DFT results

compound	symmetry	method	remark	mixing enthalpy with respect to C2/m CdSn₂I₆ and C2/m CdSn₂Br₆ [meV/atom]
CdSn₂I₄Br₂	C2/m	hybrid DFT (HSE06)	doubtful: it includes the strain energy of another functional's geometry	1.616